orthorhombic SrGa2S4 [Cccm, orthorhombic] by ensemble Monte Carlo (on r2SCAN's valleys corrected by HSE06) → electron drift velocity at 100 kV/cm 0.67 10⁷ cm/s
luzonite Ga3AlAs4 [P-43m] by ensemble Monte Carlo (on r2SCAN's valleys corrected by HSE06) → electron drift velocity at 100 kV/cm 0.85 10⁷ cm/s
tetragonal AgAl3As2Te2 [P-4m2, tetragonal] by ensemble Monte Carlo (on r2SCAN's valleys corrected by HSE06) → electron drift velocity at 100 kV/cm 1.17 10⁷ cm/s
Mg3Ga2Se6 [R3] by ensemble Monte Carlo (on r2SCAN's valleys corrected by HSE06) → electron drift velocity at 100 kV/cm 1.26 10⁷ cm/s